DFT results

Calculations on Si on Hf's site next to Zr on Hf's site in monoclinic HfO2 [P21/c] (charge -1, spin 1/2, about C1 symmetry) with r2SCAN on HSE06 geometries yield a net spin on all the Hf atoms of 0.04 electrons, a net spin on all the O atoms of 0.34 electrons, a net spin on all the Si atoms of 0.61 electrons and a net spin on all the Zr atoms of 0.01 electrons.
Calculations on a defect pair of Si on the Hf site and Si on the Hf site in hafnon (HfSiO4) (spin-3/2 center with charge +3 and roughly C1 symmetry) with r2SCAN on HSE06 geometries yield a net spin on all the Hf atoms of -0.03 electrons, a net spin on all the O atoms of 3.07 electrons and a net spin on all the Si atoms of -0.04 electrons.
Calculations on Hf on La's site next to Hf on La's site in hexagonal La2O3 [P-3m1] (charge -1, spin 1/2, about C1 symmetry) with HSE (remark: this charge is never the stable one; the cell is far too small for this state) yield a net spin on all the Hf atoms of 0.01 electrons, a net spin on all the La atoms of 0.53 electrons and a net spin on all the O atoms of 0.46 electrons.
Calculations on W on Hf's site next to a vacancy of Zr in HfZrO4 [Pc] (polar orthorhombic phase, Hf and Zr in alternate (001) planes, charge -1, spin 1/2, about C1 symmetry) with HSE (remark: this charge is never the stable one) yield a net spin on all the Hf atoms of 0.00 electrons, a net spin on all the O atoms of 1.02 electrons, a net spin on all the W atoms of 0.00 electrons and a net spin on all the Zr atoms of -0.02 electrons.
With HSE, we obtain for a defect pair of a Hf-on-Si substitution and an O self-interstitial in α-quartz SiO2 [P3221, #154] (+2 charge state, S = 1, near-C1 symmetry) a net spin on all the Hf atoms of 0.00 electrons, a net spin on all the O atoms of 1.98 electrons and a net spin on all the Si atoms of 0.02 electrons.
Calculations on a defect pair of a Hf-on-In substitution and a missing In atom in cubic In2O3 (-1 charge state, spin-1/2, at In sites with 6 and 6 O neighbors at average distances of 2.18 and 2.19 Å respectively, near-C1 symmetry) with DD-PBE0 on HSE06 geometries (remark: this charge is never the stable one) yield a net spin on all the Hf atoms of 0.00 electrons, a net spin on all the In atoms of -0.02 electrons and a net spin on all the O atoms of 1.02 electrons.